r2SCAN+rVV10 gives Li<sub>2</sub>MoS<sub>4</sub> (space group I-42m, No. 121) a q<sub>Bader</sub>(S) of -0.84 e.